Simulation summary

[DFT-HSE06] Zn₂PdO₄ in Imma, orthorhombic: calculated minimum vertical gap between the valence and conduction bands = 1.97 eV
[DFT-HSE06] Mg₄FeH₆ in Cmmm, orthorhombic: calculated minimum vertical gap between the valence and conduction bands = 1.58 eV
[DFT-HSE06] CsInSn2Te6 in P1: calculated minimum vertical gap between the valence and conduction bands = 1.77 eV
[DFT-r2SCAN] KPbVO₄ in P1̄, triclinic: calculated minimum vertical gap between the valence and conduction bands = 3.45 eV